First-principles data

Formula, Space group, System, Theory, Remark, Result
Ce-substituted anatase TiO2 (1 Ce on Ti sites per 8 formula units), -, "stress-free, space group Cm, the ideal anatase cell's axes a ≤ b", DFT-PBEsol, not checked against measurements; functionals give different space groups; includes local shifts around the defects, average Ti polar off-centering along a 0.006 Å; average b-axis polar displacement of titanium atoms 0.000 Å; average polar displacement of Ti along c 0.054 Å
interstitial N at the coincidence interface of C54 TiSi2(001) with Ru(0001), -, "one solute atom per 0.79 nm², matched at 1:3 surface cells, rotated by 29.9°, Ru strained by 2% and 1.4%, with a the shortest axis and c the longest", DFT-r2SCAN, "this method missed its lab check; an idealized interface, with no sites tried inside the Ru; the conductor would break within itself first", "Rice-Wang change in work of separation per solute atom, solute on the Ru fracture surface (negative if embrittling) -1.50 eV; ΔW_sep (solute on the Ru fracture surface) -0.31 J m-2"
"silanol-terminated SiO2 (α-cristobalite, (101) face) with 4.9 single ≡Si–OH sites per nm²", -, "surface O atom (bonded to Si, and to Si of the adsorbate; level with the adsorbate-free surface's top heavy atom) beside the adsorbed product of the step O-SiMe2(NMe2)* + N2H4 → O-SiMe2(NHNH2)* + HNMe2 (earlier: SiMe2(NMe2)2 binds at O-H and loses NMe2 as HNMe2), coverage 0.61 per nm²", r²SCAN on r²SCAN+rVV10 geometries, the product may have lower forms, net Bader charge of the oxygen atom in the ground state -1.64 e; Bader charge of O with the core hole (hole charge included) -0.92 e
amorphous-phase InGaZnO4, -, "O atom (bonded to 1 In and 2 Ga; 2.93 Å from the defect) at interstitial H (charge +1; as a hydroxyl; nearest metals In at 2.3 Å, Ga at 2.4 Å, In at 2.5 Å, Ga at 2.6 Å and Ga at 2.9 Å)", HSE06 on r²SCAN geometries, such values missed their lab check; a learned potential made the glass, ¹⁷O C_Q 3.58 MHz
the reaction Ru(PF3)4* → Ru(PF3)3* + PF3* on Ru/Si-terminated CsCl-type RuSi(110), -, -, optB88-vdW//rev-vdW-DF2, this method puts whole depositions too far uphill, ΔEr (each adsorbed species calculated separately) -1.53 eV
pair of neutral V and Ir atoms in vacuum, -, "lowest electronic state found, spin-unrestricted", scalar-relativistic r²SCAN, -, net number of unpaired electrons at 1.3 Å 2; net number of unpaired electrons at 1.4 Å 2; net number of unpaired electrons at 1.5 Å 2; net number of unpaired electrons at 1.6 Å 2; net number of unpaired electrons at 1.8 Å 2
bare Ru(0001), -, "surface Ru atom (bonded to H and 9 Ru, and to Al of the adsorbate; 0.1 Å above the adsorbate-free surface's top heavy atom) beside intact adsorbed AlHMe2, coverage 0.99 per nm²", r²SCAN ΔSCF on r²SCAN+rVV10 geometries, "its lab check passed, but had no case like this; at best metastable, as a reacted form is lower", "Ru 3d5/2 core-level binding energy relative to EF (calibrated against one experimental peak) 279.75 eV; XPS chemical shift of Ru 3d5/2 from the substrate component -0.25 eV; Ru 3d5/2 XPS shift due to initial-state effects, measured from the substrate's own peak -0.31 eV; final-state relaxation term in BE(Ru 3d5/2) − BE(substrate Ru 3d5/2) 0.06 eV"
diamond cubic Si, Fd-3m, Al on Si's site, DFT-r2SCAN, "may be far off, from a poor partition", Bader charge on Al for defect charge state q = 0 1.96 e; Bader charge on Al for defect charge state q = -1 2.00 e
free-standing (001) slab of antipolar orthorhombic (Pbca) HfO2 with 6 cation layers, -, "indexed on a 10.0 × 5.2 × 5.0 Å cell, with 2 × (O replaced by 2 F) on each face per 52 Å² cell", r²SCAN+rVV10, not checked against measurements, "cation sublattice layer spacing L1–L2 (L1 at the surface, both faces averaged) 2.365 Å; cation sublattice layer spacing L2–L3 (L1 at the surface, both faces averaged) 2.556 Å; cation sublattice layer spacing L3–L4 (L1 at the surface, both faces averaged) 2.514 Å"
N on O's site in amorphous In-Zn oxide (In:Zn = 1:3), -, "at an O site originally bonded to Zn at 1.96 Å, Zn at 1.96 Å, Zn at 2.00 Å, Zn at 2.05 Å, Fermi level at the conduction band minimum, against ½N2 and ½O2", HISS, "a learned potential made the glass; not checked against measurements, and a related check on crystals missed; one site in one model", defect formation energy E^f[X^q] for q = +1 6.52 eV; defect formation energy E^f[X^q] for q = -1 3.70 eV
wurtzite GaN, P63mc, "Fe on Ga's site next to a vacancy of Ga, charge -3, spin 5/2, about C1 symmetry, nucleus: Ga with 4 N at 1.92 to 1.96 Å, 3.2 Å from the atom with the most spin, the higher in isotropic coupling's size of 2 such", DFT-HSE06, the isotropic part lacks core polarization, isotropic hyperfine parameter a(⁶⁹Ga) 7.55 MHz; dipolar hyperfine coupling T(⁶⁹Ga) (A∥ = A_iso + 2T) 0.76 MHz
gaseous ZrO2, -, name: zirconium dioxide, ωB97M-V//ωB97X-D3(BJ), -, IE_ad 8.98 eV